Simulation summary

Within PBE+U, AlInMnO4 in #74 is found to have a total magnetic moment per atom of 0.00 μB per atom.
Ru6GeSn in #166 was studied in DFT (PBEsol), where its total magnetic moment per atom equals 0.29 μB per atom.
Co8WTaTi2 in #156 was studied in PBE+rVV10L, where its total magnetic moment per atom equals 0.35 μB per atom.
GdB3O6 in #15 was studied in PBE+U, where its total magnetic moment per atom equals 0.70 μB per atom.
Mn2BaSb2O7 in #5 was studied in DFT (r2SCAN), where its total magnetic moment per atom equals 0.67 μB per atom.
Within rev-vdW-DF2, SnVSeTe3 in P3m1 is found to have a total magnetic moment per atom of 0.16 μB per atom.
Mn2Zr Laves phase (uniaxial [11-20] strain of +1.5%) was studied in DFT (PBEsol), where its total magnetic moment per atom equals 0.31 μB per atom.
Within revPBE, Cr2NiO4 in #74 is found to have a total magnetic moment per atom of 0.01 μB per atom. As measured, Cr2NiO4 (spinel, Fd-3m) has a saturation moment per atom of 0.043 μB.
Within AM05, Fe9CoPd2 in P4/mmm (+1.5% biaxial strain in the (001) plane) is found to have a total magnetic moment per atom of 2.24 μB per atom.
Within DFT (PBE), PtFeLaGe2 in #119 is found to have a total magnetic moment per atom of 0.48 μB per atom.
Within DFT (PBE), Au4Cr in #87 (uniaxial [100] strain of +1%) is found to have a total magnetic moment per atom of 0.77 μB per atom.
RuMgO3 in #62 was studied in r²SCAN+rVV10, where its total magnetic moment per atom equals 0.40 μB per atom.
Within DFT (r2SCAN), SrTi2ZrO6 in P4/mmm (at 12 GPa) (remark: doubtful) is found to have a total magnetic moment per atom of 0.00 μB per atom.
CrHf4N5 in #87 was studied in DFT (PBE), where its total magnetic moment per atom equals 0.26 μB per atom.
Within PBE+U, TaMnCuO4 in #95 is found to have a total magnetic moment per atom of 0.00 μB per atom.
CoPd3B2 in Fmm2 was studied in DFT (PBE), where its total magnetic moment per atom equals 0.21 μB per atom.
Zr2VRu3Si3 in Amm2 (+1% biaxial strain in the (001) plane) was studied in DFT (PBE), where its total magnetic moment per atom equals 0.14 μB per atom.
Within DFT (PBE), β-Co is found to have a total magnetic moment per atom of 1.61 μB per atom. Experiment gives Co (Fm-3m) a saturation moment per atom of 1.7 μB (fcc, bulk phase value).
Within DFT-LDA, CuCrSeTe in #156 (+1.6% axial strain along [0001] at fixed cross-section) is found to have a total magnetic moment per atom of 0.76 μB per atom.
Within DFT (r2SCAN), SnMn3N in #166 is found to have a total magnetic moment per atom of 0.00 μB per atom. In experiments on SnMn3N (perovskite, Pm-3m), the saturation moment per atom is 0.396 μB (ferromagnetic, per Mn atom).
Within DFT (PBEsol), C15 Co2Zr in #227 is found to have a total magnetic moment per atom of 0.00 μB per atom.
CoZrGe2 in #26 was studied in DFT (PBE), where its total magnetic moment per atom equals 0.04 μB per atom.
Within PBE+U, Mn8NaO13 in #148 is found to have a total magnetic moment per atom of 1.41 μB per atom.
Within r²SCAN+rVV10, ReMoSe3Te in #156 (pressure: 6 GPa) is found to have a total magnetic moment per atom of 0.15 μB per atom.
Within DFT (r2SCAN), Pt8Co5Fe3 in #38 is found to have a total magnetic moment per atom of 1.42 μB per atom.
Within WC, Ni5Pt in #65 is found to have a total magnetic moment per atom of 0.60 μB per atom.
Within DFT (r2SCAN), CoYSrO4 in #63 (Amm2 ordered phase, 78% dissimilar pairs) is found to have a total magnetic moment per atom of 0.00 μB per atom.
Within PBE+U, MoMn2O6 in #136 is found to have a total magnetic moment per atom of 0.89 μB per atom.
NiMnLi2F7 in #74 was studied in PBE+U, where its total magnetic moment per atom equals 0.55 μB per atom.
Within vdW-DF-cx, a sheet of VPt2S6 is found to have a total magnetic moment per atom of 0.11 μB per atom.
Within DFT (PBE), Pb2Fe in #136 is found to have a total magnetic moment per atom of 0.45 μB per atom.
Within PW91, Mn2IrPd in C2/m (+2% biaxial strain in the (001) plane) is found to have a total magnetic moment per atom of 0.00 μB per atom.